We ran PET-OMat-S+D3(BJ) (machine-learned potential) on Ga$_2$TeSH$_2$ (space group P1, no. 1) (remark: doubtful: the cell and its end members may not have kept one structure) and found that its energy of mixing from GaSH and GaTeH in the P1 structure is 16.39 meV/atom.